With r²SCAN+U, we obtain for the (010) surface of Cs2MnV2O6Br2 [Cmm2] (top layer O, then Cs, from the bulk band edges) an IP of 5.16 eV.

With r²SCAN, we obtain for the (100) surface of mullite-type Al8O5(BO4)(BO3)3 (top layer O (out of 3 O), then O (out of AlO5), half a layer of Al, O, AlO4 (out of AlO5), 2 O (out of 3 O) and B, from the bulk band edges) an IP of 8.83 eV.

Calculations on the (100) surface of NaUP3O11 [P21/c] (top layer 2 O, then O, from the bulk band edges) with HSE06 yield an IP of 8.57 eV.

With r²SCAN, we obtain for the (10-11) surface of Ba2ZnTeO6 [R-3m] (ending in half a plane of Te over ZnO2, from the bulk band edges) an IP of 5.50 eV.

With HSE06, we obtain for the (101) surface of RbLiO [Pnma] (ending in 2 Rb over O, from the bulk band edges) an IP of 3.19 eV.

Calculations on the (10-10) surface of ScGaO3 [P63cm] (ending in O over ScGaO, O and ScGaO3, from the bulk band edges) with r²SCAN yield an IP of 6.39 eV.

Measurements on In2O3 (Ia-3) find an ionisation energy of 8.15 eV. Calculations on the (111) surface of bixbyite In2O3 [Ia-3] (ending in 3 O over 3 O and 3 O, from the bulk band edges) with HSE06 yield an IP of 7.56 eV.

With r²SCAN, we obtain for the (11-2) surface of La2Si3O9 [C2/m] (top layer O, then O and 2 O, from the bulk band edges) an IP of 7.23 eV.

Calculations on the (001) surface of magnesium tetraphosphide (MgP4) [P21/c] (top layer half a layer of P, then 2 P, from the bulk band edges) with r²SCAN yield an IP of 5.51 eV.

With r²SCAN, we obtain for the (110) surface of tetragonal perovskite strontium hafnate (top layer O, then Hf2O2, from the bulk band edges) an IP of 6.07 eV.

Calculations on the (111) surface of calcium bismuth oxide (Ca2BiO4) [Fd-3m] (top layer half a layer of Ca, then Bi, from the bulk band edges) with r²SCAN yield an IP of 3.47 eV.

Calculations on the (011) surface of calcium yttrium copper sulfide (CaYCuS3) [Cmcm] (top layer Cu, then S, from the bulk band edges) with r²SCAN yield an IP of 5.88 eV.

With HSE06, we obtain for the (001) surface of barium hafnium sulfide (Ba6Hf5S16) [I4/mmm] (top layer S, then Ba, from the bulk band edges) an IP of 4.56 eV.

Calculations on the (100) surface of 2-manganese tetraphosphide (top layer P, then P and P, from the bulk band edges) with HSE06 yield an IP of 5.71 eV.

Calculations on the (100) surface of EuCl2 [Pnma] (ending in Cl over Cl and 2 Eu, from the bulk band edges) with HSE06 yield an IP of 5.69 eV.

With r²SCAN, we obtain for the (100) surface of Li2SrGeS4 [I-42m] (ending in 2 S over Li2SrGe, from the bulk band edges) an IP of 6.78 eV.

With r²SCAN+U, we obtain for the (010) surface of β-nickel pyroarsenate [C2/m] (top layer Ni, then 2 O, from the bulk band edges) an IP of 7.75 eV.

Calculations on the (001) surface of KYGeS4 [P21] (top layer K, then S, from the bulk band edges) with HSE06 yield an IP of 4.72 eV.

Calculations on the (010) surface of Sr5Zr3F22 [P21212] (ending in F (out of 4 F) over SrZrF, 3 F (out of 4 F), 5 F, F, Sr3Zr, F, 5 F, 4 F, SrZrF, SrZrF, 4 F and 5 F, from the bulk band edges) with HSE06 yield an IP of 10.20 eV.

With HSE06, we obtain for the (001) surface of Hg2Cd2ZnSe5 [I-4m2] (ending in half a plane of Hg over Se and Hg, from the bulk band edges) an IP of 5.61 eV.

Calculations on the (111) surface of GaSbS3 [Pnma] (top layer S (out of GaS), then GaS, SbS, Ga (out of GaS) and S, from the bulk band edges) with HSE06 yield an IP of 6.61 eV.

With r²SCAN, we obtain for the (011) surface of tin thiohypodiphosphate (Sn2P2S6) [Pc] (top layer half a layer of Sn, then S, from the bulk band edges) an IP of 5.52 eV.

With r²SCAN, we obtain for the (112) surface of Ag2CuPS4 [I-4] (top layer S, then 2 S, from the bulk band edges) an IP of 5.83 eV.

With HSE06, we obtain for the (0001) surface of Bi2Si3O9 [P63/m] (ending in Bi over 3 O, from the bulk band edges) an IP of 5.31 eV.